With DFT (r2SCAN), we obtain for Al2NbTi3 (space group P-3m1, trigonal) a V/N of 16.6 A^3/atom. With DFT (r2SCAN), we obtain for the (121) surface of TiO2-II (space group Pbcn) a specific surface energy of 1.17 J m-2. In experiments on TiO2 (rutile, P42/mnm), the mean surface energy is 2.2 J/m² (surface enthalpy). Calculations on Ac4N7 (space group P-1) with DFT (r2SCAN) yield a net magnetic moment μ of 0.00 μB per atom. With r2SCAN, against HSE06's band edges, we obtain for Pd_Sc in O6ScY3 (space group Ia-3, cubic) a donor transition level below the conduction band minimum of 3.05 eV, an acceptor ionization energy ΔE_A from the valence band edge of 2.65 eV, a deepest defect transition level, from the nearer of the VBM and CBM of 2.65 eV, a defect-related photoluminescence (PL) peak energy of 1.40 eV and a classical carrier capture barrier ΔE_b of 0.37 eV. Calculations on AsMnSe4 (space group C2/m, monoclinic) with r2SCAN+rVV10 yield a calculated density of 5.54 g/cm^3, an energy relative to competing phases of 46 meV/atom, an E_coh per atom of 3.23 eV per atom and a density of states at the Fermi energy of 0.25 per eV per atom. Calculations on ScGe2 (scandium digermanide) (space group Cmcm, orthorhombic) with DFT-PBEsol yield a calculated density of 5.92 g/cm^3, an energy relative to competing phases of -35 meV/atom and a density of states at the Fermi energy of 0.37 per eV per atom. With constrained RPA (on r2SCAN's bands without spin), we obtain for BiCrMgO5 (space group P2_1/c, monoclinic) (bands: r2scan) a U_cRPA (frontier d bands) of 3.4 eV, an intra-atomic exchange parameter J_cRPA for the frontier d states of 0.37 eV, a U/W (cRPA, frontier d bands) of 5.51 and a ratio (cost of electron transfer between two ions)/(orbital broadening by hopping) of 3.99. With DFT (r2SCAN), we obtain for a (11-20)-oriented surface of HfO6Ra4 (space group R-3c, rhombohedral) a specific surface energy of 0.58 J m-2. With DFT (r2SCAN), we obtain for Li2SiO3 (space group Cmc21) a compression modulus of 82 GPa. Calculations on Zr2TaTe6 (space group C2/m) with optB86b-vdW yield a V/N of 28.6 A^3/atom. With r2SCAN+rVV10, we obtain for InS4Zr2 (space group P2/m, monoclinic) a calculated density of 4.01 g/cm^3, an energy relative to competing phases of 43 meV/atom, an E_coh per atom of 5.35 eV per atom and a density of states at the Fermi energy of 0.35 per eV per atom. With DFT (r2SCAN), we obtain for Cd3Mg2S4Te (space group I-4m2, tetragonal) a shear modulus of elasticity of 17 GPa and a Young's modulus E of 46 GPa. Calculations on a (001)-oriented surface of AlMg4Sc3 (space group Immm, orthorhombic) with RPBE yield an E_ad of H using RPBE of -0.93 eV. Calculations on GaLi3O5Si (space group Pna2_1, orthorhombic) with DFT (r2SCAN) yield a V/N of 10.1 A^3/atom. With DFT (r2SCAN), we obtain for neutral V_Mg in orthorhombic magnesium silicon nitride a M_tot(with vacancy) − M_tot(pristine) of 2 μ_B. With DFT (r2SCAN), we obtain for GeO5Sc2 (space group C2/c, monoclinic) a STH binding energy of 1.053 eV and a hole polaron level above the VBM of 2.47 eV. With DFT (r2SCAN), we obtain for a (201)-oriented surface of AlGe3Sr2 (space group Pnma, orthorhombic) a specific surface energy of 0.74 J m-2. Calculations on Ca2Ga2O5 (space group Ima2) with DFT (r2SCAN) yield a V/N of 12.1 A^3/atom. With DFT (r2SCAN), we obtain for Mn3O6Re (space group Pc, monoclinic) a calculated density of 6.91 g/cm^3, an energy relative to competing phases of 102 meV/atom and a density of states at the Fermi energy of 0.05 per eV per atom. With DFT (r2SCAN), we obtain for L12 GeNi3 (remark: the magnetic order is undecided) a maximum on-site magnetic moment of 0.05 μ_B, a volume magnetization μ_0M of 0.03 T and a ferromagnetic stabilization energy relative to the lowest competing magnetic order of 0.0 meV per magnetic atom. With r2SCAN+rVV10, we obtain for a (20-1)-oriented surface of NiSc3Si3 (space group C2/m, monoclinic) (no spin) a specific surface energy of 1.45 J m-2. Calculations on Cd_i in monoclinic arsenic selenide (space group P2_1/c, monoclinic) with the study of a defect in DD-RSH-CAM (in r2SCAN+rVV10's lattice) yield a donor level below the CBM (DD-RSH-CAM) of 0.79 eV and a min(E_T − E_V, E_C − E_T) for the deepest defect level in DD-RSH-CAM of 0.79 eV. With DFT (r2SCAN), we obtain for Ba4O15Sn5Sr (space group P4/mmm, tetragonal) a V/N of 14.0 A^3/atom. Calculations on S4Se4SiV4 (space group F-43m, cubic) (no spin) with r2SCAN+rVV10 yield a calculated density of 4.89 g/cm^3, an E_coh per atom of 4.52 eV per atom and a density of states at the Fermi energy of 0.939 per eV per atom. With RPBE, we obtain for BHf4N2 (space group Cmcm, orthorhombic) an E_ad of O using RPBE of -3.10 eV. With r2SCAN+rVV10, we obtain for CuGaS4Zn2 (space group I-42m, tetragonal) an E_f of -0.84 eV per atom. With DFT (r2SCAN), we obtain for CsMn4S8 (space group R-3m) (remark: the magnetic order is undecided) a maximum on-site magnetic moment of 3.45 μ_B, a volume magnetization μ_0M of 0.17 T, an absolute spin polarisation at the Fermi level of 42 % and a ferromagnetic stabilization energy relative to the lowest competing magnetic order of -13 meV per magnetic atom. Calculations on a (10-14)-oriented surface of Mg2Ni9Pr (space group R-3m, rhombohedral) with DFT (r2SCAN) yield a specific surface energy of 1.85 J m-2. Calculations on NaLiAs2S4 (space group P1) with DFT (r2SCAN) yield an E_f of -0.71 eV per atom. Calculations on a (110)-oriented surface of Nb4SiTe4 (space group Pbam, orthorhombic) with r2SCAN+rVV10 yield a WF of 5.02 eV. With r2SCAN+rVV10, we obtain for Ga4GeSb2Te (space group I-42m) an equilibrium crystal shape (ECS) elongation of 1.05, a flatness of the Wulff construction of 1, a surface area fraction of the dominant form on the equilibrium crystal shape of 47 %, an area-averaged γ of the equilibrium crystal shape (ECS) of 0.732 J m-2, a nanoparticle formation energy (size 5 nm) of -0.052 eV per atom and a particle sphericity from the Wulff construction of 0.94. With RPBE, we obtain for a (11-20)-oriented surface of Co3Ga2Mn3 (space group R3m, rhombohedral) (slab: large) an E_ad of O using RPBE of -0.885 eV.